Simulation summary

Within revTPSS, FrCrSe2 (R3m) is found to have a largest local spin magnetic moment μ_spin of 3.114 μB.
W-site Sc (Sc(W)) (site 1 of 3) in W3MoS5Te3 (P3m1) (1 out of 9) was studied in rVV10 (remark: doubtful), where its total spin magnetic moment of the cell equals 0.138 μB and its largest local spin magnetic moment μ_spin equals 0.017 μB.
The (001) surface of SiGe (C2/m) (20.1 Å film, hydrogen-capped) was studied in DFT-PBEsol (remark: doubtful: the cell's symmetry or starting geometry may have kept it from a lower structure), where its ionization energy equals 4.49 eV.
Within DFT (r2SCAN), Ga-site Sc (Sc(Ga)) in digallium pentatelluride (I4/m) (1 out of 8) is found to have a substitutional energy of -1.72 eV.
ordered Ta1.5Nb0.5O5 (Pm) was studied in MACE-MPA-0 (machine-learned potential), where its energy relative to the composition-weighted average of Ta2O5 and Nb2O5 in their Pbam forms equals -0.355 meV/atom.
Within PET-OMAD-S (machine-learned potential), Pd3InSn2 (Cmcm) is found to have a bulk modulus B of 109 GPa.
Mn2VPO7 (Cm) was studied in DFT-PBEsol, where its largest local spin magnetic moment μ_spin equals 3.983 μB.
Within HSE12, the (311) surface of PtIn2 (Fm-3m) (7.7 Å film) is found to have a near-Fermi-level density of states (DOS, window half-width ≈ 0.2 eV) of 0.414 states/eV per atom.
Within HSE12, the Zr4CoPd(101) surface (P4/mcc) (d_slab = 8.2 Å) is found to have a work function Φ of 3.43 eV.
Within DFT (r2SCAN), Co-site In (In(Co)) in Co2ZrSi2 (I4/mmm) (with 25% indium) is found to have a near-Fermi-level density of states (DOS, window half-width ≈ 0.4 eV) of 0.492 states/eV per atom.
Within DFT (LDA), the (110) surface of Ga2SnTe (I-42d) (13.1 Å film) is found to have an electron affinity of 4.20 eV.
the manganese disilicide(001) surface (I4/mmm) (d_slab = 14.6 Å) was studied in hybrid DFT (HSE06), where its total magnetic moment per atom equals 0.59 Bohr magnetons per atom.
The (100) surface of BiVO4 (C2) (9.5 Å film) was studied in AM05 (remark: doubtful: it includes the strain energy of another functional's geometry), where its surface energy equals 0.49 J/m^2.
Within hybrid DFT (HSE06), BeCdHg3S5 (P1) is found to have an E_form of -0.48 eV/atom.
Al substituting for In in ScPt6In (P4/mmm) (1 in 4) was studied in DFT-PBEsol, where its near-Fermi-level density of states (DOS, window half-width ≈ 0.4 eV) equals 0.587 states/eV per atom.
Within HSEsol, the (100) surface of Hf2CuGe (P21/m) (9.9 Å film) is found to have a work function Φ of 3.48 eV.